Computed values

HSE06 at r2SCAN's lattice predicts that As on N's site next to P on N's site in wurtzite GaN (P63mc) (charge +2, C1 symmetry) has an average P–Ga bond length over 3 bonds to the defect P of 2.259 Å.